With detailed balance with unit sticking on RPBE//rev-vdW-DF2, we obtain for adsorbed Al(CH3)2Cl on the Al/Cu-terminated (001) facet of the η2 phase of CuAl (lattice parameters a > c > b) (remark: the same calculation in rev-vdW-DF2 missed its lab check on binding energies) a log10 of the desorption rate constant in s⁻¹ (200 °C) of 10.6, a log10 of the desorption rate constant in s⁻¹ (300 °C) of 11.8 and a log10 of the desorption rate constant in s⁻¹ (400 °C) of 12.7.
Calculations on atomic chlorine adsorbed on rhodium (100) with detailed balance with unit sticking on RPBE//rev-vdW-DF2 (remark: the same calculation in rev-vdW-DF2 missed its lab check on binding energies) yield a log10 of the desorption rate constant in s⁻¹ (200 °C) of -18.9, a log10 of the desorption rate constant in s⁻¹ (300 °C) of -13.1 and a log10 of the desorption rate constant in s⁻¹ (400 °C) of -9.1.
Calculations on (CH3)2NNH2 adsorbed on the Pt (111) facet with detailed balance with unit sticking on rev-vdW-DF2 (remark: this method missed its lab check on binding energies) yield a log10 of the desorption rate constant in s⁻¹ (200 °C) of -0.4, a log10 of the desorption rate constant in s⁻¹ (300 °C) of 2.6 and a log10 of the desorption rate constant in s⁻¹ (400 °C) of 4.7.
Calculations on CH3CHCHC(CH3)O adsorbed on Al-terminated NiAl(100) with detailed balance with unit sticking on r²SCAN+rVV10//rev-vdW-DF2 (remark: the same calculation in rev-vdW-DF2 missed its lab check on binding energies) yield a log10 of the desorption rate constant in s⁻¹ (200 °C) of -19.3, a log10 of the desorption rate constant in s⁻¹ (300 °C) of -12.6 and a log10 of the desorption rate constant in s⁻¹ (400 °C) of -7.9.